Computed values

Ti2HfCN2 (space group P3m1); DFT-PBE; density of states within about 0.2 eV of the Fermi level: 0.367 states/eV per atom
orthorhombic GeSiCSn (space group Pmm2, No. 25), at p = 4.5 GPa; LAK; density of states within about 0.2 eV of the Fermi level: 0.220 states/eV per atom; mean Fermi velocity: 9.171 10⁵ m/s
rhombohedral Zr₂Hf₂C₃As (space group R3̄m, No. 166); optB88-vdW; density of states within about 0.2 eV of the Fermi level: 0.201 states/eV per atom
tetragonal SbSe₃ (space group P4/mmm, No. 123), under +1.8% shear between [001] and [100]; DFT-PBEsol; density of states within about 0.2 eV of the Fermi level: 0.558 states/eV per atom; energy relative to the unstrained cell: 0.217 meV/atom; shear stress: 0.172 GPa